Simulation summary

Compound; Symmetry; Case; Theory; Remark; Result
monoclinic AlBN2; Pm, #6; substitutional carbon on the nitrogen site (4-fold site), 1 out of 16; MS2; -; "net spin magnetisation per cell 1 Bohr magnetons; largest local magnetic moment (spin contribution) 0.317 Bohr magnetons"
Sb4Se3Te3; -; P substituting for Te (site 3 of 3) in a sheet, 1 in 6; DFT (LDA); doubtful; "net spin magnetisation per cell 0.190 Bohr magnetons; largest local magnetic moment (spin contribution) 0.028 Bohr magnetons"
rock-salt SrSe; Fm-3m; As substituting for Se, 1 in 16; DFT-r2SCAN; -; "net spin magnetisation per cell 0.999 Bohr magnetons; largest local magnetic moment (spin contribution) 0.304 Bohr magnetons"
MgTa2O6; P42/mnm; neutral Mg vacancy, 36-atom cell; SCAN; doubtful: the moment doesn't fit the electron count, so bands are partly filled on this k-mesh; "net spin magnetisation per cell 1.037 Bohr magnetons; largest local magnetic moment (spin contribution) 0.064 Bohr magnetons"
rhombohedral BaPbF6; R-3m, #166; neutral fluorine monovacancy, (0001)-oriented, in-plane biaxial strain of +1.6%, supercell size 24 atoms; DFT-PBEsol; -; "net spin magnetisation per cell 1 Bohr magnetons; largest local magnetic moment (spin contribution) 0.135 Bohr magnetons"
monoclinic Al4SnO8; C2/m, #12; neutral aluminum monovacancy (4-fold site), supercell of 26 atoms; PBE+D3(BJ); -; "net spin magnetisation per cell 3 Bohr magnetons; largest local magnetic moment (spin contribution) 0.610 Bohr magnetons"
orthorhombic MnSiO4; Cmmm, #65; neutral manganese monovacancy, supercell of 36 atoms; DFT-PBE; -; "net spin magnetisation per cell 1 Bohr magnetons; largest local magnetic moment (spin contribution) 2.278 Bohr magnetons"
trigonal WMoS2Se2; P3m1, #156; substitutional bismuth on the sulfur site (next to 3 W), 1-in-8 doping, with +1.5% equibiaxial strain parallel to (0001); DFT-PBE; doubtful: the moment doesn't fit the electron count, so bands are partly filled on this k-mesh; "net spin magnetisation per cell 0.849 Bohr magnetons; largest local magnetic moment (spin contribution) 0.106 Bohr magnetons"
cubic Ga4As3P; P-43m, #215; neutral interstitial hydrogen, supercell of 32 atoms; PW91; doubtful; "net spin magnetisation per cell 0.182 Bohr magnetons; largest local magnetic moment (spin contribution) 0.026 Bohr magnetons"
wurtzite AlN; -; neutral nitrogen self-interstitial, supercell of 36 atoms; DFT (LDA); -; "net spin magnetisation per cell 1 Bohr magnetons; largest local magnetic moment (spin contribution) 0.467 Bohr magnetons"
ilmenite-type LiNbO3; -; substitutional lead on the lithium site, 1 out of 8; DFT (LDA); -; "net spin magnetisation per cell 0.994 Bohr magnetons; largest local magnetic moment (spin contribution) 0.312 Bohr magnetons"
RbCuO; I4/mmm; Mn substituting for Cu, 1 in 12; DFT-PBEsol; -; net spin magnetisation per cell 4 Bohr magnetons